Calculated properties

## AgGa₃La₃ (No. 12)
r2SCAN meta-GGA results
states at the Fermi level: 0.52 per eV per atom